At the AM05 level, a (11-20) slab of hexagonal tungsten trioxide in P6/mmm, no. 191 (12.4 Å film) shows an electron affinity of 6.3 eV. Measurements on WO3 (P21/c) find an electron affinity of 6.4 eV.
At the r²SCAN level, a (100) slab of SnSi3 in P2/m, no. 10 (17.1 Å film, hydrogen-capped) shows an electron affinity of 3.9 eV.
At the HSE level, a (11-20) slab of Al2PAs in R3m, no. 160 (7.9 Å film) shows an electron affinity of 4.1 eV.
According to GGA-PBE, a (010) slab of ZnCd2MgTe4 in Cm, no. 8 (4.6 Å film) has an electron affinity of 3.3 eV.
At the PBE+D3 level, a (11-20) slab of Al3GaAs4 in R3m, no. 160 (4.0 Å film) shows an electron affinity of 3.5 eV.
According to GGA-PBEsol, Si substituting for Sc in a sheet of ScTeCl (under +1% of biaxial strain in its plane, 14.3% Si) (remark: doubtful) has an electron affinity of 4.2 eV.
At the GGA-PBE level, a (100) slab of InSc2YN4 in I-4m2, no. 119 (7.0 Å film) shows an electron affinity of 3.0 eV.
According to GGA-PBEsol, a (11-20) slab of ilmenite lithium niobate (5.2 Å film) has an electron affinity of 3.5 eV. When LiNbO3 (R3c) is measured, the electron affinity is 1.5 eV.
At the HSE06+D3(BJ) level, a two-dimensional structure of indium monotelluride shows an electron affinity of 3.4 eV.
According to revTPSS, a (110) film of BaTe (about 10 Å thick, with Sr for the outermost Ba) has an electron affinity of 2.7 eV.
At the HSE03 level, a (100) slab of hafnium titanate in I-4m2, no. 119 (3.9 Å film) shows an electron affinity of 3.0 eV.
At the GGA-PBE level, the (100) surface of LiSr2ReO6 in I4/m (11.0 Å film) shows an electron affinity of 4.7 eV.
According to GGA-PBE, a (001) slab of θ-alumina (5.5 Å film) has an electron affinity of 3.5 eV. In experiments on Al2O3 (phase not stated), the electron affinity is 1 eV.
According to GGA-PBE, the (100) surface of HfSiSe in P4/nmm (3.6 Å film) has an electron affinity of 4.8 eV.
At the HSEsol level, a (100)-oriented film of zirconia (about 7 Å thick) shows an electron affinity of 2.0 eV.
According to GGA-PBEsol, a (100) slab of lanthanum copper oxyselenide in P4/nmm, no. 129 (6.0 Å film) has an electron affinity of 2.4 eV.